Simulation summary

Formula & Space group & Method & Remark & Result & experimental value \\
\hline
ordered Ta$_{0.5}$Nb$_{0.5}$P & Pc, monoclinic & PET-OMAD-S (machine-learned potential) & - & shear modulus (Hill average) 101.1 GPa; Young's modulus (Hill average) 257.5 GPa; Poisson's ratio (Hill average) 0.273; longitudinal speed of sound in a polycrystal 6.005 km/s; transverse speed of sound in a polycrystal 3.354 km/s; elastic Debye temperature 445.8 K & - \\
I$_{4}$PbSn & R$\bar{3}$m, rhombohedral & DFT (LDA) & - & shear modulus (Hill average) 8.25 GPa; Young's modulus (Hill average) 21.30 GPa; elastic constant C11 31.57 GPa; elastic constant C12 11.93 GPa & - \\
InO$_{3}$Sc & R3c, rhombohedral & MACE-MPA-0 (machine-learned potential) & - & shear modulus (Hill average) 71.39 GPa; Young's modulus (Hill average) 186.7 GPa; elastic constant C11 274.4 GPa; elastic constant C12 134.2 GPa; elastic constant C13 103.9 GPa; elastic constant C33 234.2 GPa & - \\
Fe$_{2}$Pd$_{3}$Pt$_{3}$ & P4mm, tetragonal & SevenNet-0 (machine-learned potential) & - & shear modulus (Hill average) 61.04 GPa; Young's modulus (Hill average) 165.2 GPa; elastic constant C11 227.1 GPa; elastic constant C12 164.8 GPa; elastic constant C13 168.3 GPa; elastic constant C33 233.2 GPa & - \\
CoCuIn$_{8}$Pd$_{2}$ & P422, tetragonal & PET-OMat-S (machine-learned potential) & - & shear modulus (Hill average) 17.15 GPa; Young's modulus (Hill average) 47.48 GPa; highest zone-centre vibration of the computed cell 193.3 cm⁻¹; Poisson's ratio (Hill average) 0.384; longitudinal speed of sound in a polycrystal 3.275 km/s; transverse speed of sound in a polycrystal 1.420 km/s & - \\
Ca$_{2}$O$_{8}$Pt$_{3}$ & R$\bar{3}$m, rhombohedral & DFT (LDA) & - & shear modulus (Hill average) 44.93 GPa; Young's modulus (Hill average) 121.9 GPa; elastic constant C11 256.2 GPa; elastic constant C12 129.3 GPa; elastic constant C13 94.28 GPa; elastic constant C33 166.8 GPa & - \\
Co4Pt3Pd & Cmmm & MACE-MPA-0 (machine-learned potential) & - & shear modulus (Hill average) 104.3 GPa; Young's modulus (Hill average) 269.5 GPa; Poisson's ratio (Hill average) 0.292 & - \\
Al$_{2}$As$_{2}$Ga$_{3}$P$_{3}$ & Cm, monoclinic & PET-OMat-S (machine-learned potential) & - & shear modulus (Hill average) 44.14 GPa; Young's modulus (Hill average) 109.8 GPa; Poisson's ratio (Hill average) 0.244; Vickers hardness (empirical estimate) 6.666 GPa & - \\
gallium phosphide & - & PBEsol+D3 & - & shear modulus (Hill average) 50.20 GPa; Young's modulus (Hill average) 127.1 GPa; elastic constant C11 136.0 GPa; elastic constant C12 67.41 GPa; elastic constant C44 64.80 GPa; Poisson's ratio (Hill average) 0.265 & shear modulus = 58 GPa (zincblende, isotropic polycrystal average), Young's modulus = 140 GPa, C11 = 140 GPa, C12 = 62.03 GPa, C44 = 70.47 GPa (zincblende, single crystal, 300 K, n-type, 1-8e16 cm-3), Poisson's ratio = 0.31 (single crystal) \\
La$_{2}$NbO$_{8}$Ta & P2, monoclinic & MACE-MPA-0 (machine-learned potential) & - & shear modulus (Hill average) 54.73 GPa; Young's modulus (Hill average) 144.2 GPa; highest zone-centre vibration of the computed cell 744.6 cm⁻¹; Poisson's ratio (Hill average) 0.317; longitudinal speed of sound in a polycrystal 5.535 km/s; transverse speed of sound in a polycrystal 2.864 km/s & - \\
CZn$_{2}$ & P4$_{2}$/mnm, tetragonal & PET-MAD-S 1.6 (machine-learned potential) & - & shear modulus (Hill average) 69.24 GPa; Young's modulus (Hill average) 176.8 GPa; elastic constant C11 169.7 GPa; elastic constant C12 130.4 GPa; elastic constant C13 77.37 GPa; elastic constant C33 282.4 GPa & - \\
Pb$_{3}$S$_{4}$SeSn$_{2}$ & R3m, rhombohedral & PET-MAD-S 1.6 (machine-learned potential) & - & shear modulus (Hill average) 26.12 GPa; Young's modulus (Hill average) 67.45 GPa; elastic constant C11 87.43 GPa; elastic constant C12 31.78 GPa; elastic constant C13 42.79 GPa; elastic constant C33 74.92 GPa & - \\
LuO$_{6}$ScY$_{2}$ & R3, rhombohedral & SevenNet-l3i5 (machine-learned potential) & - & shear modulus (Hill average) 66.15 GPa; Young's modulus (Hill average) 167.6 GPa; elastic constant C11 253.7 GPa; elastic constant C12 101.2 GPa; elastic constant C13 58.58 GPa; elastic constant C33 169.1 GPa & - \\
antiperovskite Sr3PbO & Pm-3m & WC & doubtful & shear modulus (Hill average) 36.92 GPa; Young's modulus (Hill average) 88.07 GPa; elastic constant C11 89.26 GPa; elastic constant C12 27.08 GPa; elastic constant C44 41.40 GPa; Poisson's ratio (Hill average) 0.193 & - \\
C$_{3}$HfVW & P3m1, trigonal & PET-OMAD-S (machine-learned potential) & - & shear modulus (Hill average) 177.5 GPa; Young's modulus (Hill average) 442.1 GPa; elastic constant C11 516.0 GPa; elastic constant C12 163.3 GPa; elastic constant C13 192.1 GPa; elastic constant C33 478.3 GPa & - \\
HfO$_{8}$TiV$_{2}$ & Pm, monoclinic & MACE-MPA-0 (machine-learned potential) & - & shear modulus (Hill average) 22.56 GPa; Young's modulus (Hill average) 61.66 GPa; highest zone-centre vibration of the computed cell 868.8 cm⁻¹; Poisson's ratio (Hill average) 0.367; longitudinal speed of sound in a polycrystal 5.522 km/s; transverse speed of sound in a polycrystal 2.532 km/s & - \\